PBE0-D3(BJ)/SMD//B3LYP-D4 run on Ga–P bond oxidation in Ga(OH)2(H2O)-PH2 (GaP cluster model) by aqueous H2O2, 1 M etchant, +6 explicit H2O, multi-step oxidation (remark: this method missed its lab check; includes the metal's uptake of water; the metal may hold too few waters) finished: relative Gibbs energy of the post-reaction complex (25 °C, separated reactants as zero) = -344.9 kJ/mol
TASK on r2SCAN geometries run on ZnTe (F-43m) with Al replacing 3.12% of the Zn atoms (5.6×10²⁰ cm⁻³), periodically repeated neutral impurity, at the pure host's r2SCAN+rVV10 lattice constants, SOC not included (remark: not checked against measurements) finished: rms electron–defect scattering matrix element of the dopant multiplied by supercell volume Ω, for q = 0.90 Å⁻¹ at 0.44 eV from the conduction band edge = 55 eV Å³
transition-state theory on PBEsol with r2SCAN+rVV10's prefactor run on isolated Rh adatom on Ag(100) (remark: the same calculation in r2SCAN+rVV10 missed its lab check on barriers; the prefactor is assumed, and may be tenfold off) finished: exchange rate per path with a surface atom at 25 °C = 1900 s⁻¹, exchange rate per path with a surface atom at 100 °C = 140000 s⁻¹, exchange rate per path with a surface atom at 250 °C = 1.8e+07 s⁻¹, exchange rate per path with a surface atom at 400 °C = 2.6e+08 s⁻¹
DD-PBE0 on HSE06 geometries run on low quartz (SiO2), (C(Si)–S(O)) defect complex, charge +1, spin 1/2, about C1 symmetry, nucleus: C with 3 O at 1.28 Å, part of the defect, 2.71 Å from the atom with the most spin finished: isotropic ¹³C hyperfine coupling constant = 0.14 MHz, ¹³C anisotropic hyperfine parameter b (A∥ = a + 2b) = 0.64 MHz, atomic spin population (Voronoi partitioning) = -0.002 electrons
rev-vdW-DF2 run on reaction SiH3Cl* → SiH3* + Cl* on Si-terminated IrSi(011) (axes b < a < c) precovered with 4.4 PF3 per nm², periodic surface cell of 1.57 square nanometres (remark: not checked against measurements; an adsorbed state may be short-lived) finished: surface reaction energy ΔE, each adsorbate in its own cell = -0.60 eV
r2SCAN+rVV10 on rescaled r2SCAN geometries run on Ti2CN (I41/amd), B trapped at a vacancy of N, B next to 6 Ti, one C atom moved from its own site to a site of N, including the vacancy's formation, B taken from B2H6 with release of H2, removed N referred to the pure element (remark: not checked against measurements) finished: energy of solution ΔE_sol (ZPE not included) = 3.10 eV, solution energy E_sol with r²SCAN ZPE = 2.78 eV
DD-r2SCAN run on wurtzite AlN (P63mc), As on N's site, net spin 1 μB at charge +1 and 0 μB at charge 0 (remark: from an extrapolated curve; such barriers missed their lab check, and real ones can be far lower) finished: classical barrier to hole trapping by the defect in charge state 0, from configuration-coordinate curves = 0.37 eV
binary-encounter-Bethe (BEB) theory on G0W0 levels//ωB97X-D3(BJ) run on gaseous Si(CF3)Cl, name: chloro(trifluoromethyl)silicon (remark: not checked against measurements) finished: electron energy at the ionization cross section maximum = 88 eV